Computed values

cubic tricalcium dinitride (Ca3N2) (Ia-3), at 300 K / r2SCAN / four-phonon share of heat-carrying phonon scattering in per cent: 3 / percent of lattice heat conduction due to interband phonon tunneling: 12
monoclinic B3 Ga2 Li2 O9 Rb1 (P2/c), at 600 K / r2SCAN / four-phonon share of heat-carrying phonon scattering in per cent: 17 / percent of lattice heat conduction due to interband phonon tunneling: 39
cubic cobalt triantimonide (CoSb3) (Im-3), at 300 K / r2SCAN / four-phonon share of heat-carrying phonon scattering in per cent: 3 / percent of lattice heat conduction due to interband phonon tunneling: 1
monoclinic B1 K2 Na1 P2 (C2/m), at 300 K / r²SCAN+rVV10 / four-phonon share of heat-carrying phonon scattering in per cent: 11 / percent of lattice heat conduction due to interband phonon tunneling: 18
monoclinic palladium(II) disulfate (PdS2O7) (P21/c), at 300 K / r2SCAN / four-phonon share of heat-carrying phonon scattering in per cent: 8 / percent of lattice heat conduction due to interband phonon tunneling: 11
monoclinic iron(II) diphosphate (Fe2P2O7) (P21/c), at 300 K / r²SCAN+U / four-phonon share of heat-carrying phonon scattering in per cent: 18 / percent of lattice heat conduction due to interband phonon tunneling: 26
rhombohedral O24 P6 Ta3 W1 (R3), at 300 K / r²SCAN+U / four-phonon share of heat-carrying phonon scattering in per cent: 4 / percent of lattice heat conduction due to interband phonon tunneling: 23
Ba2PbB6O12 (R-3c), at 300 K / r2SCAN / four-phonon share of heat-carrying phonon scattering in per cent: 9 / percent of lattice heat conduction due to interband phonon tunneling: 22
α-quartz-type FePO4 (P3121), at 300 K / r²SCAN+U / four-phonon share of heat-carrying phonon scattering in per cent: 7 / percent of lattice heat conduction due to interband phonon tunneling: 11
orthorhombic Ag1 O9 P3 (C2221), at 300 K / r2SCAN / four-phonon share of heat-carrying phonon scattering in per cent: 23
monoclinic Au1 O8 Rb1 Se2 (C2/m), at 300 K / r2SCAN / four-phonon share of heat-carrying phonon scattering in per cent: 17 / percent of lattice heat conduction due to interband phonon tunneling: 17
tetragonal silicon(IV) oxide (SiO2) (I-42d), at 300 K / r2SCAN / four-phonon share of heat-carrying phonon scattering in per cent: 10 / percent of lattice heat conduction due to interband phonon tunneling: 3